DFT results

Crystal  Symmetry  System  Theory  Remark  Result
rhombohedral Fe3Ir  R-3m  -  SevenNet-l3i5 (machine-learned potential)  -  lowest Γ-point phonon frequency excluding acoustic modes (imaginary reported as negative) -119.0 1/cm
Cu2NbVO6  R3  -  DFT-r2SCAN  doubtful  electron effective mass m* 2.16 mₑ
tetragonal Ag2Cu  P4/mmm  -  DFT-r2SCAN  -  a-axis lattice constant 2.841 Å; lattice parameter c 11.41 Å
PtSe2Br2  C2/m  sheet, 1 layer  HSE06+D3  -  theoretical smallest valence-to-conduction band gap at the same k-point 1.533 eV
monoclinic Ta8HfVB12  C2/m  -  SevenNet-0 (machine-learned potential)  -  Voigt–Reuss–Hill shear modulus 89.89 GPa; E_Hill 243.0 GPa; largest normal-mode wavenumber at the simulation cell's Brillouin-zone center 664.0 1/cm; mixing enthalpy with respect to Cmmm Ta4VB6 and Cmmm Ta4HfB6 17.89 meV per atom; Poisson's ratio (Voigt–Reuss–Hill average) 0.352; polycrystalline longitudinal sound velocity 5.579 km/s
tetragonal TaW2Mo  P4mm  -  DFT-PBEsol  -  incompressibility 284 GPa
trigonal InAl2  P-3m1  Cd atom occupying an Al lattice site (Cd(Al)), 1 in 18  SCAN  doubtful: it includes the strain energy of another functional's geometry  substitution energy 0.1 eV
hexagonal Sc4InBiN2  P-6m2  -  DFT-PBEsol  -  enthalpy of formation -1.3 eV per atom